Formula	System	Theory	Remark	Trap depth E_c − E_t (0/-1) [eV]	Trap level E_t − E_v (0/-1) [eV]
N on O's site in amorphous InGaZnO4	at an O site originally bonded to Ga at 1.91 Å, In at 2.14 Å, In at 2.26 Å, In at 2.33 Å	r²SCAN	a learned potential made the glass; not checked against measurements, and a related check on crystals missed; a single hole may be bound too weakly; one site in one model	0.58	0.81